Computed values

compound, symmetry, theory, result
Ca4Sb3, Pbam, r2SCAN+rVV10, average Bader charge of Ca 1.39 e; average Bader charge of Sb -1.85 e
KSi (potassium silicide), I4_1/acd, DFT (r2SCAN), closest Si–Si contact distance 2.41 Å; shortest K–Si distance 3.47 Å
AmOBr (americium oxybromide), P4/nmm, DFT (r2SCAN), elastic modulus c11 126 GPa; elastic modulus c12 32.2 GPa; elastic modulus c13 15.7 GPa; elastic modulus c33 15.8 GPa; elastic modulus c44 15.5 GPa; elastic modulus c66 43.0 GPa
MgAu5Te, P4/mmm, DFT (r2SCAN), ρ × λ (worst axis) 13.1 ×10⁻¹⁶ Ω m²
CaYb2SbBr3, P4/mmm, r2SCAN+rVV10, enthalpy of formation -1.86 eV per atom
KSeO2Cl, P2_1/m, DFT (r2SCAN), enthalpy of formation -1.29 eV per atom
CaYAgTe3, C2/m, r2SCAN+rVV10, energy above the convex hull 44 meV per atom; cohesive energy 4.19 eV per atom; ρ 5.73 g/cm^3; energy of formation including the spin-orbit interaction -1.311 eV per atom
InP3O9, Cc, DFT (r2SCAN), conduction-band density-of-states effective mass 0.59 mₑ; Nc at 300 K 1.2e+19 cm⁻³; spacing of the two lowest CBs 1.33 eV; effective mass of a hole (m*h) 9.5 mₑ; valence-band density-of-states effective mass 9.3 mₑ; Nv at 300 K 7.1e+20 cm⁻³
Ba2GaGeAs, P2_1/m, r2SCAN+rVV10, mean Ba Bader volume 30.9 Å³; mean Ga Bader volume 23.8 Å³; mean Ge Bader volume 42.6 Å³; mean As Bader volume 37.4 Å³
Cs2PaPu2Se6, C2/m, r2SCAN+rVV10, cell volume per atom 36.2 A^3/atom
MgAl2O4 (magnesium aluminate), R3m, r2SCAN with spin–orbit coupling, spin-splitting energy ΔE (VB) 0.00 meV; spin splitting of the conduction band 0.00 meV
CrMoF6, R-3, r2SCAN+U, cell volume per atom 12.9 A^3/atom